First-principles data

1. K5SbO4F2 (space group Amm2): DFT (r2SCAN) hole effective mass along a 3.9 m_e, b-axis hole effective mass 45 m_e
2. Co$_2$OF$_3$ (space group Imma): r2SCAN+U hole effective mass along a 3.1 m_e, c-axis hole mass m$_h$,c 9.2 m_e, b-axis hole effective mass 14 m_e
3. C$_{14}$H$_{14}$CdN$_6$O$_3$S$_2$ (space group C2/c): r2SCAN+rVV10 c-axis hole mass m$_h$,c 7.2 m_e, b-axis hole effective mass 31 m_e
4. ScGaO$_3$ (space group P6$_3$cm): DFT (r2SCAN) ab-plane hole mass 4.2 m_e, c-axis hole mass m$_h$,c 1.7 m_e
5. NaSr$_3$TaS$_6$ (space group R$\bar{3}$c): DFT (r2SCAN) ab-plane hole mass 3.0 m_e, c-axis hole mass m$_h$,c 2.5 m_e
6. Rb$_3$Y$_2$BiSe$_6$ (space group C2/m): r2SCAN+rVV10 hole effective mass at 2° from the a axis 0.99 m_e, b-axis hole effective mass 1.0 m_e, hole effective mass at 2° from the normal to the ab plane 12 m_e
7. Rb2SrAg2H6 (space group R-3m): DFT (r2SCAN) ab-plane hole mass 1.8 m_e, c-axis hole mass m$_h$,c 1.6 m_e
8. LiH2As3O9 (space group P21/c): DFT (r2SCAN) c-axis hole mass m$_h$,c 7.1 m_e, b-axis hole effective mass 20 m_e
9. MoF6 (space group Pnma): r2SCAN+rVV10 b-axis hole effective mass 7.8 m_e, c-axis hole mass m$_h$,c 18 m_e, hole effective mass along a 22 m_e
10. RbZnCrCl$_6$ (space group P312): r2SCAN+U+rVV10 ab-plane hole mass 11 m_e, c-axis hole mass m$_h$,c 14 m_e
11. MgBeSe2 (space group Cm): DFT (r2SCAN) b-axis hole effective mass 0.30 m_e, hole effective mass at 30° from the normal to the ab plane 1.5 m_e, hole effective mass at 30° from the a axis 9.0 m_e
12. C$_7$H$_6$O$_2$S$_5$ (space group P2$_1$): r2SCAN+rVV10 b-axis hole effective mass 4.4 m_e, hole mass 2° off the bc-plane normal 11 m_e, hole effective mass at 2° from the c axis 28 m_e
13. YSiS$_3$ (space group P2$_1$/c): DFT (r2SCAN) hole mass 23° off the bc-plane normal 0.72 m_e, effective mass of holes in a direction inclined at 3° to [10$\bar{1}$] 1.1 m_e, b-axis hole effective mass 3.6 m_e
14. C8H20Cl4N2Pb (space group P21/c): r2SCAN+rVV10 c-axis hole mass m$_h$,c 0.47 m_e, b-axis hole effective mass 0.47 m_e
15. CsPu2Cl5 (space group Immm): r2SCAN+rVV10 hole effective mass along a 4.3 m_e, c-axis hole mass m$_h$,c 15 m_e, b-axis hole effective mass 41 m_e
16. Sr2GaGeP (space group P21/m): r2SCAN+rVV10 b-axis hole effective mass 0.081 m_e, hole effective mass at 7° from the normal to the ab plane 0.72 m_e, hole effective mass at 7° from the a axis 1.4 m_e
17. KMn$_2$O$_4$ (space group P$\bar{1}$): r2SCAN+U hole effective mass at 11° from the b axis 1.2 m_e, hole mass 12° off the bc-plane normal 2.8 m_e
18. Na$_3$EuBr$_6$ (space group R3): r2SCAN+rVV10 ab-plane hole mass 3.3 m_e, c-axis hole mass m$_h$,c 1.3 m_e
19. Cs$_3$Ag$_2$Br$_2$Cl$_3$ (space group I4/mmm): r2SCAN+rVV10 ab-plane hole mass 0.67 m_e
20. TlBiCdCl6 (space group P-31c): r2SCAN+rVV10 ab-plane hole mass 1.5 m_e, c-axis hole mass m$_h$,c 1.1 m_e
21. NiPSe$_3$ (space group C2/m): r2SCAN+rVV10 hole mass 36° off the bc-plane normal 1.1 m_e, b-axis hole effective mass 1.2 m_e, hole effective mass at 36° from the c axis 4.2 m_e
22. RbTa(PO4)2 (space group P-3): DFT (r2SCAN) ab-plane hole mass 6.9 m_e, c-axis hole mass m$_h$,c 3.5 m_e
23. Li$_2$TcI$_6$ (space group R$\bar{3}$): r2SCAN+rVV10 ab-plane hole mass 2.7 m_e, c-axis hole mass m$_h$,c 0.64 m_e
24. Nd$_6$PuO$_{12}$ (space group R$\bar{3}$): DFT (r2SCAN) ab-plane hole mass 37 m_e, c-axis hole mass m$_h$,c 15 m_e
25. CaLa2PdO6 (space group P21/c): DFT (r2SCAN) b-axis hole effective mass 2.7 m_e, hole effective mass at 21° from the c axis 3.6 m_e, hole mass 21° off the bc-plane normal 4.9 m_e
26. Rb3OI (space group P63/mmc): r2SCAN+rVV10 ab-plane hole mass 7.1 m_e, c-axis hole mass m$_h$,c 4.9 m_e
27. C$_{14}$H$_{28}$CuN$_2$O$_{12}$S$_2$ (space group P$\bar{1}$): r2SCAN+rVV10 [1$\bar{1}$0] hole mass 1.8 m_e, hole effective mass at 2° from the c axis 22 m_e
28. NaFe$_3$(SO$_4$)$_2$(OH)$_6$ (space group C2): r2SCAN+U b-axis hole effective mass 3.4 m_e, hole effective mass at 20° from the normal to the ab plane 7.5 m_e
29. Ba2DyWO6 (space group C2/m): r2SCAN+U hole effective mass perpendicular to the ab plane 2.8 m_e, b-axis hole effective mass 3.2 m_e, hole effective mass along a 47 m_e
30. Li$_2$B$_{12}$H$_{12}$ (space group P2$_1$/c): DFT (r2SCAN) hole effective mass at 2° from the a axis 4.6 m_e, b-axis hole effective mass 12 m_e, hole effective mass at 2° from the normal to the ab plane 15 m_e
31. PrTeCl (space group P4/nmm): r2SCAN+rVV10 ab-plane hole mass 0.30 m_e, c-axis hole mass m$_h$,c 2.4 m_e
32. CdBO$_2$(OH) (space group P2$_1$/c): DFT (r2SCAN) effective mass of holes in a direction inclined at 20° to [101] 1.4 m_e, b-axis hole effective mass 1.6 m_e, hole effective mass at 24° from the a axis 17 m_e